Calculated properties

We ran DFT-r2SCAN on CuSe₂ (copper diselenide) (R-3m) and found that its D_calc is 5.92 g/cc, its atomisation energy per atom is 3.09 eV/atom and its total DOS at the Fermi energy is 0.457 per eV per atom.
When Cd₄NiLu (Cmcm) is calculated with DFT-r2SCAN, the theoretical VBM–CBM gap is 0.0 eV.
We ran a calculation of effective masses (r²SCAN on HSE06's structure, without spin-orbit coupling) on Na₂GeTeO₆ (R3) and found that its ⟨m_h*⟩ is 17.10 m₀, its electron density-of-states effective mass is 0.46 m₀, its effective electron mass m_n* in the direction of lowest mass is 0.40 m₀, its electron effective mass in the heaviest direction is 0.66 m₀, its vertical energy gap from the conduction band edge to the next band up is 3.32 eV and its m*_DOS,h is 28.28 m₀.
We ran DFT-PBEsol on Pt₈Si (Cmmm) (wavelength: 633, thickness: 10) and found that its colour coordinate b* is 6, its chroma in the L*a*b* color space is 6, its solar absorption efficiency of a flat surface is 28 %, its T_vis (daylight, 10 nm thick film) is 22 %, its spectral width of the hyperbolic region is 0.00 eV and its reflectance contrast between polarisations at 633 nm is 4 points.